First-principles data

Crystal; Symmetry; System; Theory; Work function [eV]
tetragonal Sr₂Sb; I4/mmm; (100) slab, 12.4 Å thick; DFT (PBEsol); 2.62
rhombohedral CuAl₄; R3̄m; (101̄1) slab, 4.9 Å thick; r2SCAN meta-GGA; 4.32